tetragonal Ni$_5$PdSn$_2$ (I4/mmm)
functional: GGA-PBEsol
longitudinal wave velocity of the polycrystalline aggregate: 5.444 km/s
polycrystalline transverse sound velocity: 2.878 km/s
θ$_D$ from elastic constants: 406.9 K

trigonal NiAuPb$_2$ (P$\bar{3}$m1)
functional: N12-SX
calculated energy band gap: 0.00 eV

trigonal BeZn$_3$SSe$_3$ (P3m1)
functional: GGA-PBEsol
remark: without LO-TO splitting
highest-frequency Γ mode without LO–TO splitting: 517 cm^-1

rhombohedral ScCa$_2$BiO$_6$ (R3)
functional: SevenNet-0 (machine-learned potential)
C44: 59.97 GPa
polycrystalline Poisson's ratio ν (Hill average): 0.296
longitudinal wave velocity of the polycrystalline aggregate: 6.100 km/s
polycrystalline transverse sound velocity: 3.281 km/s
θ$_D$ from elastic constants: 455.0 K